Computed values

## the gas-phase reaction Mo(MeCp)(CO)(NO) + C6H5OH → MoH(OC6H5)(MeCp)(CO)(NO), second reactant: a molecular model of a phenolic hydroxyl; surface modeled: an oxidised carbon mask, or a resist
ωB97X-D3(BJ) results
Hirshfeld charge on the Mo in the first reactant: 0.43 e
H-O distance (reacting bond in the second reactant): 0.96 Å
H-O Mayer bond order (reacting bond in the second reactant): 0.96

## gas-phase dissociative ionization e⁻ + Cr(CO)4(NMe3) → Cr(CO)3(NMe3)⁺ + CO + 2 e⁻
r2SCAN-D4//ωB97X-D3(BJ) results
remark: not checked against measurements; a ground state's spin is unsure
thermochemical threshold energy at 0 K: 8.43 eV

## β-Si3N4(0001) at 6.0 Si-H/nm² plus 6.0 NH/nm², etch step (*N)2(*NH)SiH + HF(g) + NH3(g) → (*N)2SiHF···*NH2 + NH3(g) (HF adding across the Si-N back bond (to *NH), with NH3 as the proton's relay), supercell cross-section 1.50 nm²
r2SCAN+rVV10 results
length of the new Si-F bond in the product: 1.68 Å
length of the new N-H bond in the product: 1.02 Å

## reaction Ni(tmeda)Cl* + AlH(CH3)2Cl* → NiH(tmeda)Cl* + Al(CH3)2Cl* on Al-terminated NiAl(100), tmeda: tetramethylethylenediamine
RPBE//rev-vdW-DF2 results
remark: this method puts whole depositions too far uphill; a bond is so stretched that an adsorbate may be little more than its pieces
reaction energy (each species adsorbed separately): -0.21 eV